DFT results

AlPSiS, Si_Al (q = 0) defect in a sheet, supercell size: 48 atoms / HSE06 (remark: doubtful) / ionisation energy 4.35 eV
Sb6S4Te5, neutral Te-on-S antisite (site 1 of 4) in a sheet, 30-atom cell / PBEsol (remark: doubtful) / ionisation energy 4.97 eV
SrBiO2Br(010) surface [#11], 4.2 Å thick / HSE12 / ionisation energy 6.99 eV
cadmium monosulfide (CdS) [#160], (11-20) surface plane, 10.3 Å thick / r²SCAN+D3(BJ)-ATM / ionisation energy 6.27 eV [experiment: CdS (P63mc): ionisation energy = 7.21 eV]
MgCd2SSe2(010) surface [#44], 12.6 Å thick / HSE12 / ionisation energy 6.84 eV
pyrite-type PbO2 [Pa-3], (110) surface, 3.8 Å film / HSE12s / ionisation energy 8.55 eV
copper germanium sulphide (Cu2GeS3) [#43], (010) surface plane, 16.7 Å thick / PBEsol / ionisation energy 5.10 eV
hexagonal barium dibromide(10-10) surface [#189], 7.3 Å thick / HSE06 / ionisation energy 8.12 eV
PbMn2I6 [C2/m], sheet, 2 layers / rVV10 / ionisation energy 5.68 eV
ordered In0.25Ga0.75As0.25Sb0.75(11-20) surface [#160], 8.6 Å thick / PBEsol / ionisation energy 4.67 eV
V2Cr2GaSe8(110) surface [#44], 5.0 Å thick / HSEsol (remark: doubtful: this k-mesh is coarse for a metal) / ionisation energy 6.03 eV
Hf2TiS5Se, nanosheet / PBEsol / ionisation energy 5.86 eV
K5H3F2(100) surface [#12], 11.1 Å thick / PBEsol+D3 / ionisation energy 2.49 eV
Pt3Se4Te2 [#8], nanosheet, number of layers: 2 / LDA (remark: doubtful) / ionisation energy 4.51 eV
ordered In0.2Al0.8As0.6Sb0.4(100) surface [#5], 4.7 Å thick / MVS / ionisation energy 5.13 eV
ordered PbSe0.75Te0.25(100) surface [#44], 6.2 Å thick / HISS+SOC / ionisation energy 4.72 eV
Y2CN2O2(11-20) surface [#164], 9.2 Å thick / optB86b-vdW / ionisation energy 4.76 eV
K2Sn3Te5(100) surface [#12], 13.6 Å thick / BEEF-vdW / ionisation energy 4.04 eV
K3NbSe2Te2 [Fmm2], (110) surface, 8.1 Å film / HISS / ionisation energy 5.91 eV
Cs2ThI6(10-10) surface [#164], 7.2 Å thick / PBEsol / ionisation energy 5.56 eV
BeZnSn2As4(100) surface [#82], 8.6 Å thick / LDA / ionisation energy 4.83 eV
Rb2AgPS4(100) surface [#2], 11.5 Å thick / mBEEF / ionisation energy 4.48 eV
Ge6SnTe8 [#148], nanosheet, 1L nanosheet / LDA / ionisation energy 5.26 eV
HgGeSe [P3m1], (11-20) surface, 9.8 Å film / HSE06 (remark: doubtful: this k-mesh is coarse for a metal) / ionisation energy 4.83 eV